Computed values

With r2SCAN, we obtain for trigonal CoSi₄ (P3₁21, #152) a L* (CIELAB colour) of 79, a CIELAB a* (+ red, − green) of 0.00, a yellowness (b*) of -2 and a chroma C* of 2.

With r2SCAN, we obtain for tetragonal Ru₂AuAl₃ (P4/mmm, #123) a volume per atom of 14 Å3/atom.

With r²SCAN+rVV10, we obtain for Tl5I5Cl (C2/m) a calculated band gap of 0.0 eV.

Calculations on CaPtAuIn2 (P4/nmm) with r2SCAN yield a volume per atom of 23 Å3/atom.